First-principles data

Crystal; Case; Method; Remark; Result
the gas-phase protolysis VCl4 + CH3OH → V(CH3O)Cl3 + HCl; -; ωB97M-V//ωB97X-D3(BJ); this method missed its lab check on activation energies; enthalpy of the doublet transition state relative to the separated reactants at 298 K 15.7 kJ/mol
SiO2 on Si0.75Ge0.25(001) coherently strained to Si; Si dangling bond (backed by two Si and one Ge, a centre of the Pb family) with added S near the interface, 0.9 Å from interface 1 on the Si0.75Ge0.25 side; HSE06; "one site in one model; the site was built around H, so may be tight; a lower structure may be missing; not checked against measurements"; "S binding energy at fixed charge state q = 0 (free-atom reference, positive = bound) 3.25 eV; S binding energy at fixed charge state q = -1 (free-atom reference, positive = bound) 3.66 eV; BE w.r.t. free S atom (positive = bound, midgap EF in Si0.75Ge0.25) 3.56 eV; S binding energy relative to the gas-phase atom (positive when bound, electron chemical potential at the Si0.75Ge0.25 CBM) 3.66 eV"
amorphous In-Ga-Zn-O (In:Ga:Zn = 2:1:2); "In atom (neighbours O at 2.08, 2.13, 2.20, 2.46 and 2.57 Å; H at 1.75 Å; nearest metal Ga at 3.02 Å; 1.75 Å from the defect) at an O vacancy holding two H (charge +2; as one H on metal and a hydroxyl; the missing O was bonded to 2 In and 1 Zn; nearest metals In at 1.8 Å, Zn at 2.5 Å, Zn at 2.7 Å, In at 2.8 Å and Zn at 3.2 Å)"; r2SCAN; "such values missed their lab check, which had only other elements; a learned potential made the glass; the structure isn't a minimum in HSE06; includes a lasting rearrangement of the glass"; "indium-115 quadrupolar coupling C_Q -390 MHz; asymmetry parameter η of the electric field gradient tensor 0.27"
bare hexagonal La2O3(0001) surface; "surface O atom (bonded to 3 La, and to Si of the adsorbate; 0.5 Å above the adsorbate-free surface's top heavy atom) beside reacted SiH2Cl2 (split into ClH2Si (on La and O) and Cl (on La)), θ = 0.83 nm⁻²"; PBEsol ΔSCF on r2SCAN+rVV10 geometries; "its lab check passed, but had no case like this; other products may be lower; a little less sure, as it converged slowly"; EB(O 1s) (adsorbate-free surface E_vac = 0, calibrated to one experimental line) 535.58 eV
amorphous In-Ga-Zn-O (In:Ga:Zn = 5:1:3); "O atom (bonded to 2 In and 2 Zn; 3.86 Å from the defect) at an O vacancy holding one H (charge -1; as H on metal; the missing O was bonded to 4 In; nearest metals In at 1.7 Å, In at 1.8 Å, In at 2.2 Å, In at 2.4 Å and Zn at 3.2 Å)"; HSE06 on r2SCAN geometries; "such values missed their lab check; a learned potential made the glass; it may ionize in a larger cell; metals trap two of the electrons, and in HSE06 such forms are almost never as stable as charge +1"; ¹⁷O quadrupole coupling C_Q (eQV_zz/h) 2.99 MHz
indium vacancy (V_In) in the vicinity of the Al2O3/In0.5Ga0.5As(110) interface; d = 2.6 Å from interface 2 into In0.5Ga0.5As, bottom (110) face of In0.5Ga0.5As facing Al2O3, 4-fold As coordination; TASK; "one site in one model; one charge is only metastable; the defect moves or rebonds away from this site; includes a wider rearrangement of the stack; not converged with the cell's size; an unsure charge correction; the same calculation in HSE06 missed its lab check"; Et − Ev (+1/-1), In0.5Ga0.5As -0.50 eV
single C adatom on monolayer h-BN; -; rev-vdW-DF2; "the same calculation in r2SCAN+rVV10 missed its lab check on barriers; the adatom is metastable, as it's lower once it enters or rearranges the surface; assumes that the spin changes freely along the path"; surface migration energy by the hopping mechanism, easiest direction 0.417 eV
MgO; O self-interstitial (O_{i}), total magnetic moment 0 μB for q = 0 and 1 μB for q = -1; HISS; "a lower electronic state was found; one charge is never the lowest (negative U); such values missed their lab check"; "optical ionization energy (vertical) for electron detrapping from charge -1 5.41 eV; vertical emission energy for radiative capture of a hole by the defect in charge state -1 2.40 eV"
ferroelectric NbLiO3; Gd substitutional on Nb (Gd_{Nb}); r2SCAN with HSE06 band edges; "the host's gap is unsure; the carriers probably lie mostly on the host's atoms; 4f levels left out"; "(+2/+4) charge transition level above the VBM 1.19 eV; (+2/+4) charge transition level below the CBM 3.84 eV; (−2/+2) charge transition level above the VBM 1.34 eV; (−2/+2) charge transition level below the CBM 3.69 eV"
α-quartz SiO2(10-10) with 7.6 vicinal ≡Si-OH per nm²; "C atom (in C2H6Al; bonded to 3 H and Al; one of 2 alike) of the adsorbed product of the step O-H* + AlMe3 → O-AlMe2* + CH4, θ = 0.76 nm⁻²"; HSE06 ΔSCF on r2SCAN+rVV10 geometries; "its lab check passed, but had no case like this; the product may have lower forms"; EB(C 1s) (adsorbate-free surface E_vac = 0, calibrated to one experimental line) 288.61 eV
ferroelectric orthorhombic HfO2; Y-Ta pair (Y_{Hf}–Ta_{Hf}), charge +1, spin 1/2, about C1 symmetry, nucleus: Hf with 7 O at 2.03 to 2.28 Å, 4.53 Å from the atom with the most spin; PBEsol on HSE06 geometries; "the electron may be partly the host's own; the isotropic part lacks core polarization"; "Hf-177 isotropic HFCC 0.71 MHz; axial part (A∥ − A_iso)/2 of the ¹⁷⁷Hf hyperfine tensor 2.00 MHz"
polar Pca2₁ ZrO2 with cation-site fractions of 12.5% Sc and 6.25% W; zero stress, single Zr26Sc4W2O64 SQS, single domain, axis 1 ∥ long axis, axis 3 ∥ P (fluorite reference); r2SCAN; not checked against measurements; "stress-form piezoelectric constant (e33) -1.86 C/m²; stress-form piezoelectric constant (e31) -2.81 C/m²; stress-form piezoelectric constant (e32) -2.19 C/m²; stress-form piezoelectric constant (e15) -0.50 C/m²; stress-form piezoelectric constant (e24) 0.58 C/m²"
GaN; Cr substitutional on Ga (Cr_{Ga}), neutral defect with 3 unpaired electrons, concentration 1 × 10²⁰ cm⁻³, directionally averaged; PBEsol (partly with r2SCAN force constants) + T-matrix and Boltzmann transport; "the same calculation in r2SCAN missed its lab check; leaves out scattering by the defect's spin or reorientation; from a small supercell, whose images affect the defect strongly; the force constants are rough; sensitive to a small gap between the defect's levels"; "300 K lattice thermal conductivity with phonon MFPs boundary-limited to 20 nm 17.5 W/m·K; 300 K lattice thermal conductivity with phonon MFPs boundary-limited to 100 nm 39.8 W/m·K; 300 K lattice thermal conductivity with phonon MFPs boundary-limited to 1000 nm 68.6 W/m·K"
reaction CO2* → CO* + O* on Si-terminated tetragonal MoSi2(112) precovered with 9.7 CO per nm²; 1.24 nm² surface supercell; rev-vdW-DF2; "the layer has a lower arrangement that the search missed; the surface itself rearranges; the layer rearranges into a higher form than its reference, and a lower one may exist; may include a further rebuilding of the surface"; "d(C–O) at the transition state for the bond being cleaved 1.78 Å; rigid-slab imaginary frequency at the first-order saddle point, given as a positive number 226 cm^-1; net adsorbate charge at the transition state from Bader analysis -1.55 e"
reduced-density amorphous InGaZnO4 (ρ = 5.24 g cm⁻³); "In atom (neighbours O at 2.07, 2.08, 2.09, 2.24 and 2.25 Å; nearest metal Zn at 3.13 Å; 4.28 Å from the defect) at an O vacancy holding one H (charge 0; as H on metal; the missing O was bonded to 2 In and 2 Zn; nearest metals In at 2.0 Å, Zn at 2.2 Å, Zn at 2.2 Å, In at 2.2 Å and Ga at 2.7 Å)"; r2SCAN; "not checked against measurements; a learned potential made the glass; it may ionize in a larger cell; this method's Ga and In couplings were 30 to 70% too small in two measured radicals; the isotropic part lacks core polarization; this form is never the stable one in HSE06"; "¹¹⁵In Fermi contact hyperfine coupling 182 MHz; ¹¹⁵In hyperfine interaction along the principal axis of weakest coupling 177 MHz; principal ¹¹⁵In hyperfine coupling constant of intermediate magnitude 178 MHz; strongest principal hyperfine coupling to the indium-115 nucleus 192 MHz"
a-Y2O3; reaction Y-O + NH3 → Y-NH2 + H-O of one molecule with one Y-O bond, at one 2.12 Å bond chosen for a low-lying TS, where the attacked Y has 5 O neighbors and the leaving O has 4 Y, at 96°, 98° and 160° to the bond; PBE0-D3(BJ) on r2SCAN+rVV10 geometries; "barely checked against measurements; a learned potential made the glass; other bonds change too; probably about 0.2 eV too low, to judge by coupled cluster on molecules; the search is unsure in glasses with a metal; next to no barrier is left with zero-point energy; the attacked bond doesn't fully break"; activation barrier ΔE‡ referenced to the molecule's most stable precursor state at the bond 0.06 eV